DFT results

1. FeO₆PdSr₂ in R3̄: hybrid DFT (HSE06) maximum absolute local magnetic moment on Fe (atomic-sphere integration) 3.88 μ_B, maximum absolute local magnetic moment on O (atomic-sphere integration) 0.17 μ_B, maximum absolute local magnetic moment on Pd (atomic-sphere integration) 0.11 μ_B
2. AsLiOPa in P4/nmm: DFT (r2SCAN) magnetization M 0.2 μB/atom
3. BiIrS2 in R-3m: DFT (r2SCAN) calculated energy gap 0.0 eV
4. Au₂Ba₅Sn in I4/mcm: DFT (r2SCAN) ρλ along the worst axis 72.0 ×10⁻¹⁶ Ω m², transport spin polarization -26 %